Ru2RhPt6 [C2/m] by DFT (r2SCAN) → shear modulus 102 GPa, E-modulus 272 GPa, Poisson ratio (ν) 0.34, ρ 18.5 g cm⁻³, inverse volume compressibility 281 GPa, universal elastic anisotropy index 0.33
Tb4PdGa12 [Im-3m] by DFT (r2SCAN) → mean atomic volume 18.6 Å^3/atom
Li3Ac2InPb4 [P-4m2] by DFT (r2SCAN) → g(EF) 0.13 per eV per atom
Fr2AsOF5 [I4mm] by r2SCAN + SOC → spin splitting of the valence band 2 meV, linear spin-splitting coefficient for holes 0.07 eV Å, CB spin splitting 0.00 meV
Co3CuAl4 [P4/mmm] by DFT (r2SCAN) → mean atomic volume 11.8 Å^3/atom
LaSeF [P63/mmc] by r2SCAN shifted to the HSE06 gap → calculated blueshift of the absorption onset from the bandgap 0.04 eV, direct-transition absorption onset at α = 10 × 10⁴ cm⁻¹ 3.72 eV, α_dir(589 nm) 0.00 per μm, limiting efficiency of a 0.5-micrometre-thick solar cell based on the direct absorption spectrum 9.1 %
LaPt2CuZn [I-4m2] by DFT (r2SCAN) → ε′(633 nm) -0.22, imaginary part of the dielectric function at 633 nm 14
La2Pd3Ga4Al [P-4m2] by DFT (r2SCAN) → lanthanum electric field gradient (Vzz) 6.54 ×10²¹ V/m², La-site field-gradient asymmetry parameter 0.21, size of the La NMR quadrupolar coupling CQ 32.6 MHz, highest zero-field quadrupole resonance frequency of the La nuclei 6.95 MHz, aluminum electric field gradient (Vzz) -1.53 ×10²¹ V/m², Al-site field-gradient asymmetry parameter 0.00